Calculated properties

We ran r2SCAN meta-GGA on tetragonal Bi₂Pd₂ZrMg (No. 122) and found that its imaginary part of the interband dielectric function at 3 eV is 19 and its imaginary part of the interband dielectric function at 5 eV is 9.9.
When rhombohedral MnHgTe₂ (No. 160) is calculated with r2SCAN+rVV10, the imaginary part of the interband dielectric function at 0.5 eV is 31, the imaginary part of the interband dielectric function at 0.75 eV is 17, the imaginary part of the interband dielectric function at 1 eV is 14, the imaginary part of the interband dielectric function at 1.25 eV is 20, the imaginary part of the interband dielectric function at 1.5 eV is 23 and the imaginary part of the interband dielectric function at 2 eV is 12.